Computed values

## Ni₃O₆Sr in C2/m
r2SCAN results
density: 4.96 g/cm³
energy above competing phases: 19 meV/atom
cohesive energy: 4.78 eV/atom

## CHf₅Sn₃ in P6₃/mcm
r2SCAN results
density: 11.99 g/cm³
energy above competing phases: -4 meV/atom
cohesive energy: 6.11 eV/atom
states at Fermi level: 0.57 per eV per atom

## AlFe₃O₆ in Ima2
r2SCAN results
density: 4.62 g/cm³
energy above competing phases: 72 meV/atom
cohesive energy: 5.48 eV/atom

## AgTeTl in Pnma
r2SCAN results
density: 8.54 g/cm³
energy above competing phases: -15 meV/atom
cohesive energy: 2.67 eV/atom

## As₃Ba₃Bi₂Ta in P6₃/mcm
r2SCAN results
density: 6.89 g/cm³
energy above competing phases: 56 meV/atom
cohesive energy: 3.96 eV/atom
states at Fermi level: 0.85 per eV per atom

## β-ZnP2 in P21/c
r²SCAN+rVV10 results
density: 3.63 g/cm³
energy above competing phases: -108 meV/atom
cohesive energy: 3.24 eV/atom
experimental value: density 3.55 g/cm³ (β, monoclinic)

## Co₂LaZn₂ in I4/mmm
PBE results
density: 7.44 g/cm³
energy above competing phases: 94 meV/atom
cohesive energy: 3.43 eV/atom
states at Fermi level: 0.68 per eV per atom

## B₃Ir₆Sc₂ in R3̄m
PBE results
density: 13.42 g/cm³
energy above competing phases: 138 meV/atom
cohesive energy: 6.94 eV/atom
states at Fermi level: 0.49 per eV per atom

## Co₂H₃Mo₂NaO₁₀ in C2/m
r²SCAN+U results
density: 4.07 g/cm³
energy above competing phases: -25 meV/atom

## Fe₃O₈Os in Cmmm
r²SCAN+U results
density: 6.36 g/cm³

## BrC₈K in Cmmm
r²SCAN+rVV10 results
density: 2.50 g/cm³
energy above competing phases: 45 meV/atom
cohesive energy: 6.76 eV/atom
states at Fermi level: 0.00 per eV per atom

## AsCaHTi in P4/nmm
r2SCAN results
density: 3.96 g/cm³
energy above competing phases: 70 meV/atom
cohesive energy: 3.92 eV/atom
states at Fermi level: 0.46 per eV per atom